| Compound | Case | Theory | Remark | Result |
|---|---|---|---|---|
| Ta at the coincidence interface of Mo(110) with β-Si3N4(0001) | one solute atom per 1.05 nm², matched at 15:2 surface cells, rotated by 19.5°, Si3N4 strained by 3.6% and 1.5% | DFT-PBEsol | the same calculation in r2SCAN missed its lab check; an idealized interface, with no sites tried inside the Si3N4; includes a transfer of charge that parted faces wouldn't have | Rice-Wang change in the work of separation per solute atom (negative if embrittling) (solute on the Si3N4 fracture surface) 0.62 eV |
| Mg at the Cu/TiN coincidence phase boundary with (111) planes facing each other and N-terminated TiN | one solute atom per 0.66 nm², matched at 4:3 surface cells, rotated by 30°, TiN strained by -2.4% and -2.4% | RPBE | the same calculation in r2SCAN missed its lab check; an idealized interface, with no sites tried inside the TiN; the two sides sheared, so it depends on the coverage | Rice-Wang change in the work of separation per solute atom (negative if embrittling) (solute on the TiN fracture surface) -0.71 eV |
| Mn substituting for Ni at the Σ3 (112)[1-10] symmetric tilt grain boundary in CsCl-type NiAl | one solute atom per 0.80 nm² | DFT-PBEsol | not checked against measurements | Rice-Wang change in the work of separation per solute atom (negative if embrittling) (solute at its most stable site on either fracture surface) 0.06 eV |
| B at a Si site of the [001] Σ5 (310) symmetric tilt grain boundary in C1 (CaF2-type) CoSi2 | one solute atom per 0.89 nm² | RPBE | not checked against measurements; the host has moments that may be an artifact; the fracture surfaces are metastable | Rice-Wang change in the work of separation per solute atom (negative if embrittling) (solute left where the cleavage finds it) 0.90 eV |
| H interstitial at the coincidence-lattice interface between Al3Sc(111) and Ti(0001) | one solute atom per 0.87 nm², matched at 1:4 surface cells, rotated by 0°, Ti strained by -1.6% and -1.6% | DFT-r2SCAN | this method missed its lab check; an idealized interface, with no sites tried inside the Ti; the conductor would break within itself first | Rice-Wang change in the work of separation per solute atom (negative if embrittling) (solute on the Ti fracture surface) -0.44 eV; change in the work of separation per area (solute on the Ti fracture surface) -0.08 J/m² |
| Cl-for-Si substitution at the CSL interface of tetragonal WSi2(110) and TiN(111) (Ti-terminated) | one solute atom per 0.71 nm², matched at 4:9 surface cells, rotated by 0.2°, TiN strained by 1.2% and 0.4% | DFT-r2SCAN | this method missed its lab check; an idealized interface, with no sites tried inside the TiN; the conductor would break within itself first | Rice-Wang change in the work of separation per solute atom (negative if embrittling) (solute on the TiN fracture surface) -5.02 eV; change in the work of separation per area (solute on the TiN fracture surface) -1.13 J/m² |
| Si substituting for Al at the Σ5 (310)[001] symmetric tilt grain boundary in θ-CuAl2 | one solute atom per 0.91 nm² | RPBE | not checked against measurements | Rice-Wang change in the work of separation per solute atom (negative if embrittling) (solute at its most stable site on either fracture surface) -0.22 eV |
| fluorine segregated at the Ir(111)∥TiN(001) coincidence interface | one solute atom per 1.02 nm², matched at 16:11 surface cells, rotated by 4.3°, TiN strained by 3.6% and 0.3% | DFT-PBEsol | the same calculation in r2SCAN missed its lab check; an idealized interface, with no sites tried inside the TiN | Rice-Wang change in the work of separation per solute atom (negative if embrittling) (solute on the TiN fracture surface) -3.56 eV |
| Mo (bcc) sigma-5 (210)[001] symmetric tilt boundary containing Pd | one solute atom per 0.89 nm² | DFT-PBEsol | only its sign in r2SCAN was checked against measurements | Rice-Wang change in the work of separation per solute atom (negative if embrittling) (solute at its most stable site on either fracture surface) -0.91 eV |
| Rh (fcc) sigma-7 (321)[-111] symmetric tilt grain boundary with B solute | one solute atom per 0.81 nm² | DFT-PBEsol | only its sign in r2SCAN was checked against measurements | Rice-Wang change in the work of separation per solute atom (negative if embrittling) (solute left where the cleavage finds it) 0.45 eV |
| Sn segregated to the coincidence interface between Cu(111) and Ti(0001) | one solute atom per 0.66 nm², matched at 4:3 surface cells, rotated by 30°, Ti strained by -0.6% and -0.6% | DFT-PBEsol | the same calculation in r2SCAN missed its lab check; an idealized interface, with no sites tried inside the Ti; the conductor would break within itself first | Rice-Wang change in the work of separation per solute atom (negative if embrittling) (solute on the Ti fracture surface) -1.03 eV |
| Si_Sc substitutional defect at the Al3Sc(111)/Ru(0001) coincidence-lattice interface | one solute atom per 0.87 nm², matched at 3:13 surface cells, rotated by 16.1°, Ru strained by 2.7% and 2.7% | DFT-PBEsol | the same calculation in r2SCAN missed its lab check; an idealized interface, with no sites tried inside the Ru; the conductor would break within itself first | Rice-Wang change in the work of separation per solute atom (negative if embrittling) (solute on the Ru fracture surface) -0.04 eV |